crystal, space group, functional, ΔH_f [eV atom⁻¹]
Eu2Ni4GeSi3, P4mm, r2SCAN, -0.67